amorphous form of InGaZnO$_{4}$, O atom (bonded to 3 Ga; 2.86 Å from the defect) at interstitial H (charge +1; as a hydroxyl; nearest metals Ga at 2.4 Å, Ga at 2.7 Å, Zn at 2.7 Å, Ga at 2.8 Å and Ga at 3.2 Å)
functional: HSE06 on r2SCAN geometries
remark: such values missed their lab check; a learned potential made the glass; includes a lasting rearrangement of the glass
¹⁷O C_Q: 5.53 MHz

amorphous ternary oxide containing indium and gallium in a mole ratio of 3 to 1, O atom (neighbours Ga at 1.86 Å (which has 4 O), In at 2.16 Å (5 O), In at 2.26 Å (6 O); 2.71 Å from the defect) at an O vacancy holding one H (charge -1; as H on metal; the missing O was bonded to 2 In and 2 Ga; nearest metals Ga at 2.0 Å, In at 2.2 Å, In at 2.4 Å, Ga at 2.5 Å and Ga at 3.3 Å)
functional: HSE06 on r2SCAN geometries
remark: such values missed their lab check; a learned potential made the glass; it may ionize in a larger cell; metals trap two of the electrons, and in HSE06 such forms are almost never as stable as charge +1; includes a lasting rearrangement of the glass
¹⁷O C_Q: 4.09 MHz
quadrupole asymmetry parameter η: 0.19

bixbyite indium oxide, Al at an interstitial site, N$_{defect}$ = 1e20 cm^-3, charge state +3, free-carrier scattering omitted
functional: r2SCAN + T-matrix and Boltzmann transport
remark: this method missed its lab check on dopants that give free carriers; the defect's scattering is probably a little low
mean phonon-defect scattering rate at 0.5 THz (force-constant perturbation only): 0.22 ns⁻¹
mean phonon-defect scattering rate at 1 THz (force-constant perturbation only): 4.7 ns⁻¹
mean phonon-defect scattering rate at 1.5 THz (force-constant perturbation only): 43 ns⁻¹
mean phonon-defect scattering rate at 2 THz (force-constant perturbation only): 100 ns⁻¹
mean phonon-defect scattering rate at 3 THz (force-constant perturbation only): 150 ns⁻¹
mean phonon-defect scattering rate at 4 THz (force-constant perturbation only): 150 ns⁻¹

layered hexagonal (held flat) GaN with Sc on 33.3% of the cation sites, clamped to the wurtzite phase's (0001) plane at -2% biaxial strain, one quasi-random Ga32Sc16N48 cell
functional: r2SCAN+rVV10
remark: not checked against measurements
lattice parameter a: 3.233 Å
c: 5.045 Å

amorphous SiO$_{2}$ surface with an OH density of 4.1 nm⁻², reaction O-H* + Hf(MeCp)2Me(OMe) → O-Hf(MeCp)2Me* + MeOH (Hf(MeCp)2Me(OMe) = methoxo(methyl)bis(methylcyclopentadienyl)hafnium) at a full inhibitor layer of trimethoxy(propyl)silane (bound by Si(nPr)(OMe)3 + H* → SiC5H13O2* + CH4O; 2.8 per nm²), 1.45 nm² surface unit cell
functional: ωB97M-V//r2SCAN+rVV10
remark: not checked against measurements; from a constrained structure, not a true saddle; one patch of a glass that a learned potential made; the slab has a lower form
apparent activation energy relative to the separated reactants: 3.09 eV
ΔE‡ (from the adsorbed state): 3.91 eV
change in transition-state energy due to the inhibitor (inhibited − uninhibited, most favorable site on each): 4.01 eV

breakup of a free Ga(OAc) molecule into atomic gallium and OAc⁻ on electron capture
functional: ωB97M-V//ωB97X-D3(BJ)
remark: not checked against measurements
0 K thermochemical threshold energy: 1.52 eV

adsorbed atomic Ca on the Si-terminated surface of (0001)-oriented R$\bar{3}$m CaSi$_{2}$, bulk-truncated surface, most stable termination
functional: r2SCAN
remark: this method missed its lab check on pure metals' adatoms; this ideal face wouldn't be stable in equilibrium
saddle-point energy for migration relative to the initial site: 0.40 eV

reaction of H$_{3}$O⁺(aq) with the SiCN model cluster Si(CH$_{3}$)$_{3}$-NHSiH$_{3}$ that hydrolyzes the Si–N bond, 3 extra explicit H2O, [etchant] = 1 M, associative pathway
functional: PBE0-D3(BJ)/SMD//B3LYP-D4
remark: this method missed its lab check; ωB97M-V's Si-N barriers are far below those from measured etch rates
activation free energy at 25 °C (largest rise from the reactants or any earlier minimum): 39.3 kJ/mol
common logarithm of the transition-state theory (TST) rate per bond per second in 1 molar etchant at 25 °C: 5.9

fluorinated β-Ga2O3(010), with 11.6 F per nm², reaction Ga* + 3 F* + 3 SiH4(g) → Ga vacancy + GaH3(g) + 3 SiH3F(g) at a top Ga atom (originally bonded to 3 F and 2 O), 1.37 nm² cell
functional: HSE06-D3(BJ)//r2SCAN+rVV10
remark: r2SCAN+rVV10 missed its lab check on which materials etch; the surface is metastable, as it has a lower form
net reaction energy per atom removed: 2.87 eV

Zr$_{2}$NiP in P2$_{1}$/m, No. 11, at the r2SCAN equilibrium geometry, lattice constants ordered b < a < c
functional: PBEsol
ρ$_{0λ}$ from the directionally averaged conductivity in the constant-mean-free-path approximation: 16.8 ×10⁻¹⁶ Ω m²

elementary step MoI$_{4}$(ads) + Si(ads) → MoI$_{3}$(ads) + SiI(ads) on tetragonal MoSi$_{2}$(112) with Si termination
functional: harmonic transition-state theory on r2SCAN+rVV10//rev-vdW-DF2
remark: the same calculation in rev-vdW-DF2 missed its lab check on barriers; the surface itself rearranges; a lower path, on which other bonds change too, may exist
log10 of the reverse reaction rate per site in s⁻¹ at unit coverages and 300 °C: -10.5

the gas-phase dissociation MnCl(CO)5 → Mn(CO)5 + Cl
functional: ωB97M-V//ωB97X-D3(BJ)
remark: not checked against measurements; far from the other functionals
ΔE$_{diss}$(0 K): 3.39 eV

elementary step SiF$_{2}$* + * → SiF* + F* on Mo$_{5}$Si$_{3}$(110) with Si termination
functional: rev-vdW-DF2
Si–F distance in the transition state, breaking bond: 2.67 Å
magnitude of the TS imaginary frequency with the slab atoms held fixed: 35 cm^-1
net adsorbate charge at the transition state from Bader analysis: -0.83 e
zero-point vibrational energy correction to the forward reaction barrier: -0.02 eV

second intermediate in the aqueous cleavage of the Si-Si bond of Si(SiH3)(OH)2-SiH3 (a cluster model of silicon) by OH⁻ with N(CH3)4⁺, 3 further explicit waters, etchant at 1 mol/L, its parts already together, associative path; at this point: with the bond broken and a new group on the center
functional: B3LYP-D4/C-PCM
distance between the central Si and the leaving Si: 4.155 Å

SiH$_{2}$ adsorbed on Cl-terminated Si(100)-(2×1) with one Cl per dimer atom, coverage 0.85 per nm², reacted: SiH2Cl (with Cl from the surface, on Si)
functional: ωB97M-V//r2SCAN+rVV10
remark: not checked against measurements; other products may be lower
reactive adsorption energy relative to the gas-phase molecule (negative = exothermic): -2.67 eV

electron-impact fragmentation of VOBr$_{2}$ gas into the cation VBr$_{2}$⁺ and the atomic anion O⁻
functional: PBE0-D3(BJ)//ωB97X-D3(BJ)
remark: not checked against measurements
0 K thermochemical threshold energy: 12.97 eV

the asymmetric 43° grain boundary (-5 -3 4)/(0 -1 3) in θ-CuAl2
functional: r2SCAN
V$_{exc}$ per unit area: 0.02 Å
nearest-neighbor Al-Al distance (shortest): 2.57 Å
minimum Al-Cu internuclear distance: 2.31 Å
nearest-neighbor Cu-Cu distance (shortest): 2.31 Å

monoclinic zirconia in P2$_{1}$/c, No. 14, C atom occupying an O lattice site, 4e site, 3×Zr + 1×O coordination, d$_{avg}$ = 2.21 Å, optimal growth limit for incorporation, with μ_C − μ_C(elemental) = 0 eV and μ_O − μ_O(elemental) = -4.62 eV
functional: r2SCAN with HSE06 band edges
remark: an unsure finite-size correction; not checked against measurements
energy of formation for net charge +6 with the electron chemical potential at the VBM: -11.37 eV
energy of formation for net charge +5 with the electron chemical potential at the VBM: -8.56 eV
energy of formation for net charge +4 with the electron chemical potential at the VBM: -6.87 eV

bulk CuCl in F-43m, etch reaction CuCl(s) + CH3COOH(g) → Cu(CH3COO)(g) + HCl(g)
functional: HSE06-D3(BJ)//r2SCAN+rVV10
remark: only r2SCAN+rVV10 has a lab check's verdict
net reaction energy per atom removed: 3.36 eV

gas-phase electron–WHF$_{2}$ collision process yielding the WF$_{2}$⁺ fragment ion, a neutral H atom and 2 free electrons
functional: B2GP-PLYP-D3(BJ)//ωB97X-D3(BJ)
remark: not checked against measurements; a ground state's spin is unsure
0 K thermochemical threshold energy: 11.00 eV

clean (10$\bar{1}$0)-oriented AlN surface, O atom (bonded to C, and to Al of the surface; one of 2 alike) of intact adsorbed CO2, at a coverage of 1.08/nm²
functional: r2SCAN+rVV10
r(O-C): 1.30 Å
adsorbate–surface O–Al bond length: 1.98 Å
vertical offset Δz from the highest non-H atom of the pre-adsorption surface: 1.7 Å

thermal ALD of Mo on Mo(110) from MoH2(EtCp)2, then chd, doses: 10 Pa for 2 s then 100 Pa for 10 s, with 5 s purges, chd: 1,3-cyclohexadiene
functional: a mean-field microkinetic model on optB88-vdW//rev-vdW-DF2 (worse than guessing on published processes)
remark: this model missed its lab check; the precursor already loosens a ligand as it lands; the model has no sink for the precursor's carbon, so any that stays limits growth; no growth of Mo, with solid C favoured; that may be false, as this functional puts deposition too far uphill
net per-cycle Mo growth at 300 °C: 0.00 atoms/nm²
net per-cycle Mo growth at 400 °C: 0.00 atoms/nm²

h-BN-like bulk GaN (layers kept flat) with 12.5% of the cations replaced by Mg and 4.17% of the N atoms removed for charge compensation, zero stress, one Ga$_{42}$Mg$_{6}$N$_{46}$ special quasirandom structure (SQS)
functional: PBEsol
remark: not checked against measurements
lattice parameter a: 3.358 Å
c: 4.609 Å

Ge(100)-(2×1), with one H on each dimer atom, loss peak (mostly the Ge-H stretch of GeH bonded to three Ge) in the infrared difference spectrum (after less before, reacting groups only, field normal to the surface, 20 cm-1 line width) of the step Ge-H* + Hf(NMe2)4 → Ge-Hf(NMe2)3* + HNMe2, 1.3 nm² cell
functional: r2SCAN+rVV10
remark: not checked against measurements; this method's intensities are noisy on Si and Ge, and weak ones by twofold or more; the product may have lower forms
infrared (IR) absorption intensity lost per simulation cell, as for one line of the same height: 110 km/mol